Simulation summary

Calculations on diffusion of the pair of substitutional P and a vacancy on Ni sites along the Σ5 (210)[001] symmetric tilt grain boundary in CsCl-type NiAl with PBEsol (remark: not checked against measurements; the defect's lowest form includes an antisite, and might come apart) yield a segregation energy from the same defect in bulk NiAl (negative if bound) of -1.58 eV.